Calculated properties

[RPBE] interstitial N at a high-Σ asymmetric grain boundary in bcc Mo (Σ75, (3 -4 0)/(2 -11 10), 52.2°), site at rank 47 of 147 in descending stability according to a machine-learned interatomic potential, solute atoms per area 0.67 nm⁻² (remark: not checked against measurements): solute segregation energy with respect to the most stable solute site in bulk Mo (negative for attraction) = -1.34 eV